Formula & Space group & System & Functional & Result \\
\hline
Ba2BiO6Ta & #25 & uniaxial strain ε = -3% along [010] & DFT (PBEsol) & maximum first-shell Bi–neighbour separation r_max 2.377 Å; mean strain normal to the load axis 1.281 % \\
As2CdRb4 & #166 & - & PET-OMAD-S+D3(BJ) (machine-learned potential) & ΔE_f -0.4 eV atom⁻¹ \\
Ir2V3 & #123 & - & PET-OMat-S (machine-learned potential) & elastic stiffness constant C44 116.1 GPa; Poisson's ratio (Voigt–Reuss–Hill average) 0.318; speed of sound (longitudinal, polycrystalline) 5.429 km/s; S-wave velocity of the polycrystalline material 2.802 km/s; Debye temperature from elastic wave velocities 389.4 K \\
AgAlCu4 & #12 & - & r2SCAN meta-GGA & ΔE_f -0.1 eV atom⁻¹ \\
BGaP2Si4 & #82 & - & r2SCAN meta-GGA & volume 17 Å³ per atom \\
Al2Ba3GaIr3Sr3 & #8 & - & r2SCAN+D3(BJ)-ATM+SOC & mean density of states in a window of roughly ±0.4 eV centred on E_F 0.764 states/eV per atom \\
ordered PbSe0.8Te0.2 & #164 & - & PET-OMat-S (machine-learned potential) & frequency of the lowest Γ-point optical mode (negative values denote imaginary frequencies) 12.42 cm^-1 \\
AsBa & #187 & - & DFT-LDA & ΔE_f -1.0 eV atom⁻¹ \\